First-principles data

According to r²SCAN+U, NaLiCoO3 [C2/c] has a ΔE_f of -1.50 eV per atom. At the r2SCAN meta-GGA level, zinc zirconium telluride (ZnZrTe2) [Amm2, #38] shows an incompressibility of 60 GPa. According to r²SCAN+U+rVV10, C6H20CuNiO16 [P-1, #2] has a logarithmic derivative of the magnetic moment with respect to volume of 0.02 and a bulk modulus (K) of 24.6 GPa. According to r2SCAN meta-GGA, Ba3Ga2Sn2 intermetallic [Immm, #71] has a hyperbolic window width of 0.18 eV and an average interband contribution to Im(ε) in the 800–2500 nm range of 11. According to HSE06 hybrid DFT, As2 Ca1 O8 Sn1 [C2/m, #12] has a calculated electronic band gap of 4.31 eV. At the r2SCAN meta-GGA level, Ba2VSe3F2 [Pnma] shows a calculated electronic band gap of 0.67 eV. According to r²SCAN+U+rVV10, CaMn(HAsO4)2·2H2O [P-1, #2] has an unsigned quadrupole coupling constant (QCC) of Mn of 21.7 MHz and a Mn NQR frequency ν_NQR (highest line) of 6.47 MHz. At the r²SCAN+rVV10 level, P1 S4 Sn1 Tl1 [Pna21, #33] shows a m_e* (DOS) of 0.77 m₀, an effective density of states at the conduction band edge at 300 K of 1.7e+19 cm⁻³, a CB1–CB2 separation of 0.00 eV, an effective mass of holes of 1.5 m₀, a hole DOS mass m_dh of 1.6 m₀ and a VB effective density of states at 300 K of 5.1e+19 cm⁻³.